DFT (PBE) gives Mo3Fe3AlGe (Pm) (+0.8% biaxial strain in the (010) plane) a density of states within about 0.2 eV of the Fermi level of 0.761 states/eV per atom, a spin polarisation near the Fermi level of -3.82 %, a largest spin moment on one atom of 2.181 μB, an energy relative to the unstrained cell of 1.438 meV/atom and a mean in-plane stress, positive in tension of 2.417 GPa.
SevenNet-l3i5 (machine-learned potential) gives BaCO3 (P6_3/mmc, no. 194) an energy relative to the Pnma structure of 95.55 meV/atom.